{"formula": "NiAl", "sg": "Pm-3m", "case": "P trapped at a vacancy of Al, P next to 8 Ni and 6 Al", "xc": "r2SCAN", "remark": "not checked against measurements; the lone vacancy reconstructs, with one Ni atom moved from its own site to a site of Al", "binding energy of interstitial P to the vacancy (positive if they attract, without zero-point energy) [eV]": 5.42, "binding energy of interstitial P to the vacancy (positive if they attract, with zero-point energy) [eV]": 5.45}
{"formula": "tetragonal TiAl", "sg": "P4/mmm", "case": "one P atom captured by the Al monovacancy, P adjacent to 8 Ti and 4 Al", "xc": "r2SCAN", "remark": "not checked against measurements; run without spin, though r2SCAN would give the crystal moments", "binding energy of interstitial P to the vacancy (positive if they attract, without zero-point energy) [eV]": 4.50, "binding energy of interstitial P to the vacancy (positive if they attract, with zero-point energy) [eV]": 4.55}
{"formula": "tetragonal CuAl2", "sg": "I4/mcm", "case": "one P atom captured by the Al monovacancy, P adjacent to 2 Cu and 4 Al", "xc": "r2SCAN", "remark": "not checked against measurements", "binding energy of interstitial P to the vacancy (positive if they attract, without zero-point energy) [eV]": 1.87, "binding energy of interstitial P to the vacancy (positive if they attract, with zero-point energy) [eV]": 1.88}
{"formula": "cubic RuAl", "sg": "Pm-3m", "case": "one P atom captured by the Al monovacancy, P adjacent to 8 Ru and 6 Al", "xc": "r2SCAN", "remark": "not checked against measurements; the lone vacancy reconstructs, with one Ru atom moved from its own site to a site of Al", "binding energy of interstitial P to the vacancy (positive if they attract, without zero-point energy) [eV]": 6.82, "binding energy of interstitial P to the vacancy (positive if they attract, with zero-point energy) [eV]": 6.87}